tetragonal SrTiO3 [I4/mcm], Co on Ti's site, net spin 3 μB at charge 0 and 4 μB at charge -1, in a metastable form at charge 0 by DD-r2SCAN (remark: depends on the cell's size; may include a distortion of the host itself; from an extrapolated curve; such values missed their lab check) => energy released on relaxing charge state 0 from the equilibrium geometry of charge state -1 to its own 1.14 eV, Huang–Rhys factor on the q = 0 potential energy surface, starting from the q = -1 structure 26
m-ZrO₂, Mg at the Zr position next to Cl at the O position (Mg_{Zr}–Cl_{O}), charge -2, spin 1/2, on the O site with 3 Zr at a mean 2.09 Å, about C1 symmetry, nucleus: Zr with 7 O at 2.05 to 2.29 Å, 3.29 Å from the atom with the most spin by HSE06 (remark: hardly checked against measurements for such a metal; the orbital term is left out, and may be large; the isotropic part lacks core polarization) => b(⁹¹Zr) (axial hf coupling, A∥ = a + 2b) -1.09 MHz
aqueous cleavage of the Si-Si bond of SiF3-SiH2CH3 (a cluster model of carbon-doped silicon) by water, neat H₂O, associative path, 3 added explicit H₂O by LC-ωPBE-D3(BJ)/SMD//B3LYP-D4 (remark: this method missed its lab check; a structure keeps a stray imaginary mode) => Gibbs free energy of the product complex relative to the separated reactants at 25 °C -89.2 kJ/mol
MgO [Fm-3m], Li on Mg's site next to Na on Mg's site, charge 0, spin 1, about C2v symmetry by PBEsol on HSE06 geometries (remark: HSE06, which gave the structure, may spread the hole too far) => total spin population on the Li atoms 0.00 electrons, total spin population on the Mg atoms -0.03 electrons, total spin population on the Na atoms 0.00 electrons, total spin population on the O atoms 2.03 electrons
clean rutile TiO₂(110), ordered monolayer of the carboxylic acid C13H23F3O2 (R-COOH → RCOO* + H*, R = 12,12,12-trifluorododecyl, H* on a surface anion) by r2SCAN+rVV10 on rev-vdW-DF2 geometries (remark: not checked against measurements; sensitive to the slab's thickness; a small difference, which magnifies errors) => reaction energy ΔE_r per molecule inserted into the monolayer (from 2.61 to 3.49 molecules/nm², negative if downhill) -2.3 eV
Si₀.₅Ge₀.₅(100)-(2×1):H (one H bonded to each dimer atom), band of the bend of GeH bonded to three Si (2 modes per cell) at the reacting site after the step Si-H* + Hf(NEtMe)4 → Si-Hf(NEtMe)3* + HNEtMe, in-plane cell area of 1.2 nm² by r2SCAN+rVV10 (remark: one random arrangement of the alloy; the product may have lower forms) => harmonic freq. (intensity-weighted avg.) 581 cm^-1, harmonic wavenumber after deuteration (H → D) 418 cm^-1
aqueous cleavage of the Si-Si bond of SiH(OSiH3)(SiH3)-SiH3 (a cluster model of silicon's native oxide) by water (helped by NH3), plus 3 explicit H2O, etchant conc. 1 M, proceeding associatively by ωB97M-V/SMD//B3LYP-D4 (remark: this method missed its lab check) => electronic energy of the post-reaction complex with respect to the separated reactants -135.5 kJ/mol
unsupported (1̄11) nanosheet comprising 6 cationic layers of m-ZrO₂ (P21/c), 2 H₂O per face per 44 Å² cell, with 2 Gd substituting Zr and 1 O vacancy in the same cell, dopants in the central layers by r2SCAN+rVV10 (remark: not checked against measurements; sensitive to the arrangement of H) => magnitude of the dopant-induced change in the vacuum potential step across the slab 0.47 eV
gas-phase abstraction Ru(C6H6)(chd) + F → Ru(cyclo[CH2CHCHCHCHCH])(C6H6) + HF, chd: 1,3-cyclohexadiene by ωB97X-D3(BJ) => Ru Hirshfeld charge (first product) 0.29 e, length of the newly formed F–H bond in the second product 0.93 Å, BO_Mayer(F–H) of the new bond in product 2 0.97, q_Hirshfeld(F) in product 2 -0.22 e
amorphous HfO2 on amorphous Al2O3, Al atom (bonded to 5 O at 1.84 to 1.93 Å; 4.0 Å from the defect's centre; 5.0 Å into the amorphous Al2O3 from the other interface) at interstitial H (charge +1; 4.9 Å into the amorphous Al2O3 from the interface) in a stack by r2SCAN ΔSCF on HSE06 geometries (remark: atoms' shifts narrowly missed their lab check; one small model of the interface; the frozen core made Al's shifts 12% off in test molecules) => ΔBE (Al 2p, same atom, with defect minus without) 0.73 eV
InAlP₂:Ge (P-4m2, [Ge] = 3.4×10²⁰ cm⁻³, 3.12% of Al sites), ordered alloy, periodic dopants in charge state q = 0, undoped lattice parameters from r2SCAN, w/o SOC by LAK on r2SCAN geometries (remark: not checked against measurements) => total moment μ_tot per dopant 0.99 Bohr magnetons, Ge magnetic moment 0.20 Bohr magnetons, magnetic moment μ_NN on the neighbors of Ge 0.31 Bohr magnetons
InGaZnO₄ [#10], O self-interstitial next to the O self-interstitial (Oᵢ–Oᵢ), cation-ordered structure, total magnetic moment 0 μB for q = 0 and 1 μB for q = -1, metastable configuration at q = 0 by DD-r2SCAN (remark: a lower electronic state was found; it has rearranged away from the named sites; one charge is never the lowest (negative U); the pair isn't bound at some charges; one vibration describes it poorly; such barriers missed their lab check, and real ones can be far lower) => classical barrier for electron capture at charge state 0 (configuration-coordinate diagram) 0.80 eV, hole capture barrier E_b (classical, CCD, initial charge state q = -1) 0.03 eV
Si substituting for Sc at the coincidence interface of Al3Sc(111) with Si-terminated 3C-SiC(111), areal solute density 1/1.16 nm⁻², commensurate 4:13 surface cells, θ = 13.9°, ε(SiC) = 4.1%, 4.1% by RPBE (remark: the same calculation in r2SCAN missed its lab check; an idealized interface, with no sites tried inside the SiC; the conductor would break within itself first; includes a transfer of charge that parted faces wouldn't have) => Rice-Wang embrittlement energy per solute atom, signed negative for embrittlers and positive for cohesion enhancers, solute ending up on the SiC fracture surface 0.00 eV
self-trapped holes (a peroxide at charge +2) in amorphous Ga-Zn oxide (Ga:Zn = 2:1), mean over sites at the top of the valence band by r2SCAN (remark: a learned potential made the glass; not checked against measurements, and a related check on crystals missed) => (+2/0) thermodynamic transition level below the conduction band edge 2.14 eV, (+2/0) thermodynamic transition level above the valence band edge -0.26 eV
vitreous ZnSnO₃, reaction Sn-O + H2O → Sn-OH + H-O of one molecule with one Sn-O bond, at one representative 2.03 Å Sn–O bond, attacked Sn coordinated by 6 O, leaving O by 1 Zn and 2 Sn at 106° and 128° to that bond by PBE0-D3(BJ) on r2SCAN+rVV10 geometries (remark: a learned potential made the glass; the molecule falls apart with no barrier; the attacked bond doesn't fully break) => calculated HOMO–LUMO gap of the product cell at Γ 3.06 eV
surface decomposition of CHNH₂* to CNH₂* + H* on the Al termination of Ni₂Al₃(101̄1) by r2SCAN+rVV10//rev-vdW-DF2 (remark: not checked against measurements) => ΔE_rxn (species adsorbed separately) -0.11 eV
dissociation of adsorbed H₂ into 2 adsorbed H on Al/Ir-terminated IrAl(110) precovered with Cl at 8.8 atoms/nm², in-plane cell area 1.02 nm² by r2SCAN+rVV10//rev-vdW-DF2 (remark: the same calculation in rev-vdW-DF2 missed its lab check on clean surfaces' barriers; the barrier may be too low, as DFT didn't follow the whole path; the clean surface's value is doubtful; it binds differently on the clean surface) => difference in gas-referenced transition-state energy between the covered and clean surfaces (covered − clean) 1.40 eV
InGaZnO4 (R3m) with I on 1.56% of the O sites (7.7×10²⁰ cm⁻³), crystal with Ga and Zn in separate layers, periodic array of neutral dopants, site beside 1 Ga and 3 Zn, at the undoped r2SCAN lattice, no spin-orbit coupling by r2SCAN (remark: the same calculation in HSE06 missed its lab check) => calculated band-gap change ΔE_g for jellium electron doping of the pure host to the same carrier concentration -0.001 eV, optical band gap widening (undoped host, same electron concentration, jellium background) 1.007 eV, optical mass of the pristine host at the same free-electron density with compensating jellium 0.390 m0, bare free-carrier plasmon energy of the impurity-free host with the same number of added electrons in jellium 1.65 eV
H-terminated Si(100)-(2×1) (one H per dimer atom), band of the C-C stretch of CH2 bonded to C and Si (mixed with the C-C stretch of CH3 bonded to C; rock of CH3 bonded to C; the lower in wavenumber of 2 such; one mode per cell) at the reacting site after the step Si-H* + Si(nPr)Cl3 → Si-Si(nPr)Cl2* + HCl, in-plane cell area of 1.2 nm² by PBEsol (remark: not checked against measurements; the product may have lower forms) => surface-normal component of the infrared intensity per cell 0.5 km/mol
Ti₂N [#136], Zn at the N position (Zn_{N}), Δμ_i ≤ 0 and vacancy E_f ≥ 0 as the only bounds on the rich limits, no limits from other compounds by RPBE on r2SCAN geometries (remark: not checked against measurements) => heat of solution of bulk zinc at the Ti-rich limit 3.08 eV, heat of solution of bulk zinc at the N-rich limit 6.64 eV
amorphous oxide of In and Zn in the atomic ratio 5:1, O atom (bonded to 2 In and 2 Zn; 3.51 Å from the defect) at interstitial H (charge -1; as H on metal; nearest metals Zn at 1.8 Å, In at 2.0 Å, In at 3.3 Å, In at 3.3 Å and In at 3.4 Å) by LAK on r2SCAN geometries (remark: such values missed their lab check; a learned potential made the glass; usually not the lowest form at this charge) => nuclear quadrupole coupling constant C_Q of ¹⁷O 3.75 MHz
[Mg(C₂HO₄)(H₂O)₄]⁺ dissolved in water, octahedral, singlet, ligand bound by 2 carboxyl O, protonated at carboxyl O; ligand, in any protonation state: oxalate by B3LYP-D4/C-PCM with no outer waters => shortest Mg–O bond distance to the ligand's carboxyl O 2.066 Å, maximum Mg–O(carboxyl) bond distance 2.157 Å, shortest Mg–O(aqua) bond length 2.067 Å, length of the longest magnesium–water bond 2.085 Å
bond scission SiHCl₃* → SiHCl₂* + Cl* on Ru/Si-terminated CsCl-structure RuSi(110) bearing 16.5 Ru per nm², in-plane cell area 0.97 nm² by optB88-vdW//rev-vdW-DF2 (remark: the same calculation in rev-vdW-DF2 missed its lab check on clean surfaces' barriers; the program warned about an electronic state; the saddle is mainly another motion than the bond's breaking; further bonds break past the saddle) => transition-state level on the energy profile, with the gas-phase reactant as zero -0.65 eV
TiAl₃ [#139], D0₂₂-type, [110] shear on (001), only the resolved shear stress nonzero by r2SCAN (remark: past the first instability in r2SCAN) => bond distance r_Ti–Al (bond with the largest elongation, shear strain 21%) 3.171 Å, bond distance r_Ti–Al (bond with the largest elongation, shear strain 22.8%) 3.201 Å, bond distance r_Ti–Al (bond with the largest elongation, shear strain 24.5%) 3.232 Å, bond distance r_Ti–Al (bond with the largest elongation, shear strain 28%) 3.294 Å
hexagonal La2O3 [P-3m1], Si on La's site, net spin 1 μB at charge 0 and 0 μB at charge -1, in a metastable form at charge 0 by DD-r2SCAN (remark: one charge is never the lowest (negative U); such barriers missed their lab check, and real ones can be far lower) => classical barrier for electron capture at charge state 0 (configuration-coordinate diagram) 0.05 eV, nonradiative electron capture barrier in the Marcus approximation, charge state 0 before capture 0.03 eV
single In adatom at a close-packed step of fcc Co(100) by RPBE => d_NN(Co) at the step foot 2.70 Å, adatom Bader charge at the step's foot 0.25 e, magnitude of the Hirshfeld spin moment at the step's foot 0.11 Bohr magnetons
polar o-ZrO₂ with 3.12% of the cations replaced by Zn and 1.56% of the O sites left vacant as compensation, (001) layer under equibiaxial strain of -2%, one Zr₃₁ZnO₆₃ special quasi-random cell, domain-wall-free switching through Pbcm with oxygen displaced across the cation layers by r2SCAN (remark: the same calculation in r2SCAN+rVV10 missed its lab check; real films switch at far lower fields) => E_c (intrinsic, max. path slope, forward) 14.1 MV/cm, homogeneous-switching coercive field from the path's steepest slope, backward 14.1 MV/cm
intermediate in the aqueous oxidation of the Ge-Si bond of GeH2(OH)-SiH3 (a cluster model of SiGe) by H2O2 with HF, 3 further explicit waters, etchant at 1 mol/L, its parts already together, multistep oxidation; at this point: with the bond whole by B3LYP-D4/C-PCM => Ge–Si distance to the leaving group 2.708 Å
TaSi₂ [#180], Cl bound to the Si vacancy by r2SCAN (remark: not checked against measurements) => log₁₀ c_v for 50% Cl trapping at 100 °C (c_v in vacancies per host atom) -78.0, log₁₀ c_v for 50% Cl trapping at 400 °C (c_v in vacancies per host atom) -43.2, log₁₀ c_v for 50% Cl trapping at 800 °C (c_v in vacancies per host atom) -27.1
a-In–Ga–Zn–O with cation ratio In:Ga:Zn = 1:1:2, H that isn't a hydroxyl's at an O vacancy holding one H (charge 0; with one electron trapped on metals) by LAK on r2SCAN geometries (remark: not checked against measurements; a learned potential made the glass; such forms are almost never the stable ones; some sites may ionize in a larger cell; some sites have a separate and much higher structure than the next lower charge's) => ¹H hyperfine Fermi contact term (22-site average) 39 MHz, A_iso(¹H) (min. of 22 sites) 1.0 MHz, isotropic part of the ¹H hyperfine tensor (highest value among 22 sites) 198 MHz, 1σ dispersion in the isotropic part of the ¹H hyperfine tensor over 22 sites 47 MHz, a_iso(¹H), mean of 4 sites with 1 Ga and 1 Zn bonded 29 MHz, a_iso(¹H), mean of 3 sites with 1 In and 1 Zn bonded 59 MHz
cubic BAs [F-43m], Si migration by the interstitial mechanism, path: the lowest for long-range travel, charge 0 by r2SCAN (remark: not checked against measurements) => migration energy ΔE_m 1.91 eV
InAl3As4 [P-43m], I on As's site, an ordered alloy by r2SCAN with HSE06 band edges (remark: a charge may not be stable) => (+2/+1) thermodynamic transition level above the valence band edge 1.66 eV, (+2/+1) thermodynamic transition level below the conduction band edge 0.49 eV, (+1/0) thermodynamic transition level above the valence band edge 1.69 eV, (+1/0) thermodynamic transition level below the conduction band edge 0.46 eV